- Sr4Zr3O10 (I4/mmm), -1% uniaxial strain along [110]: r2SCAN meta-GGA volume 14.7 Å³/atom
- CuMn3 (Pmmn, #59), -2.25% uniaxial strain along [001]: DFT (PBEsol) (remark: doubtful) volume 10.5 Å³/atom
- Ta2InSe2S2 (Cc), Cc order with 57% unlike pairs: PET-OMat-S (machine-learned potential) volume 24.1 Å³/atom
- CFeGaLu2 (P4/mmm, #123): r2SCAN meta-GGA volume 16.5 Å³/atom